rubidium triborate [P2_12_12_1]; r2SCAN; electron density-of-states effective mass 0.57 m_e; effective density of states for electrons at T = 300 K 1.1e+19 per cm³; energy difference between the first and second conduction bands 1.06 eV; hole eff. mass 13 m_e; DOS effective mass m*_DOS (holes) 12 m_e; effective density of states at the valence band edge at 300 K 1e+21 per cm³